LDA predicts that K2NiF4-type distrontium ruthenate has a density of states within about 0.4 eV of the Fermi energy of 0.471 states/eV per atom. GGA-PBEsol predicts that ScInSi2O7 (C2) has a V/N of 11.8 Å3/atom. r²SCAN predicts that the (0 0 1) surface of ScPd (Cmcm) (slab thickness = 8.9 Å) has an E_surf of 1.53 J/m². HSE predicts that neutral scandium on the potassium site (ScK) in K2ScRuO6 (Fm-3m) (40-atom supercell) has a density of states within about 0.4 eV of the Fermi energy of 0.321 states/eV per atom. GGA-PBEsol gives the (1 0 0) surface of RhNi3 (I4/mmm) (slab thickness = 5.3 Å) a work function of 5.00 eV. LDA predicts that the (100) surface of UCu2Si2 (I4/mmm) (3.9 Å film) (remark: doubtful: it includes the strain energy of another functional's geometry) has an E_surf of 2.13 J/m². MEAM (force field) gives Mn3Fe4 (R3m) (remark: not the ground state) a bulk modulus of 156 GPa. rVV10 gives Nb2VS6 (Cm) a mixing energy relative to NbS2 and VS2 in the R3m structure of 6.858 meV/atom and a VRH Poisson's ratio of 0.282. HSE predicts that a tantalum substitutional on yttrium (TaY) in 2H-YCuO2 (25% Ta doping) (remark: doubtful) has a calculated largest spacing between adjacent energy levels near the Fermi level of 0.812 eV. As measured, undoped YCuO2 (phase not stated) has an optical gap of 3.5 eV. GGA-PBEsol gives the (1 0 0) surface of Co4Pt5Ni4 (I4/m) (slab thickness = 9.4 Å) a calculated bandgap energy of 0.00 eV. SCAN+rVV10 predicts that the (1 1 0) surface of NbCoCuIn (F-43m) (slab thickness = 4.3 Å) has a work function of 4.57 eV. r²SCAN gives a gallium substitutional on indium (GaIn) in AuInSn (F-43m) (1-in-8 replacement) (remark: doubtful) a density of states within about 0.4 eV of the Fermi energy of 0.294 states/eV per atom. r²SCAN predicts that a neutral missing iridium atom (VIr) in Sc4Ir2Pt (R-3m) (28-atom supercell) has a density of states within about 0.4 eV of the Fermi energy of 0.504 states/eV per atom. PET-OMat-S (machine-learned potential) predicts that InGa3AsSb3 (R3m) (remark: without LO-TO splitting) has an ω_max(Γ) of 235 cm^-1. r2SCAN+rVV10 gives an iron substitutional on cobalt (FeCo) (site 1 of 4) in Co4Si5 (P2_1/m) (1-in-16 replacement) a density of states within about 0.4 eV of the Fermi energy of 0.376 states/eV per atom. r²SCAN gives Se substituting for O in 2H-CuAlO2 (P63/mmc) (1 in 16) an a-axis length of 2.885 Å, a c-axis length of 11.48 Å, an average of the 4 shortest interatomic distances from the doping site of 2.404 Å and a change in average atomic volume of 4.446 %. HSE06+D3(BJ) predicts that a bromine substitutional on sulfur (BrS) (site 1 of 3) in HfPt2S3Se3 (P3m1) (1-in-12 replacement) (remark: doubtful: it includes the strain energy of another functional's geometry) has an energy of substitution of 1.26 eV. TASK predicts that a hafnium substitutional on yttrium (HfY) in YFeIn5 (Pmmm) (1-in-4 replacement) has a density of states within about 0.4 eV of the Fermi energy of 0.345 states/eV per atom, a total spin magnetic moment of the cell of 0.000 Bohr magnetons and a largest atomic spin magnetic moment of 2.664 Bohr magnetons. r2SCAN+D3(BJ) gives a silicon substitutional on bismuth (SiBi) (site 2 of 3) in Bi3InSe6 (Cm) (1-in-9 replacement) a total spin magnetic moment of the cell of 1 Bohr magnetons and a largest atomic spin magnetic moment of 0.285 Bohr magnetons. GGA-PBEsol gives LaRuIrAsP (C222_1) (remark: doubtful: the cell and its end members may not have kept one structure) a mixing energy relative to LaRuIrAs2 and LaRuIrP2 in the I-4m2 structure of -3.561 meV/atom. HSEsol gives the (10-10) surface of TiAl2 (P6_3/mmc) (slab thickness = 4.4 Å) a calculated bandgap energy of 0.00 eV. GGA-PBEsol predicts that MgSc2Fe (P4/mmm) has a V/N of 18.8 Å3/atom. GGA-PBEsol predicts that RuB (Immm) has a density of states within about 0.2 eV of the Fermi energy of 0.295 states/eV per atom and a mean magnitude of the group velocity on the Fermi surface of 6.373 10⁵ m/s. r²SCAN predicts that a tin substitutional on gallium (SnGa) in Hf3Co3Ga (Cmcm) (1-in-6 replacement) has a density of states within about 0.4 eV of the Fermi energy of 0.753 states/eV per atom.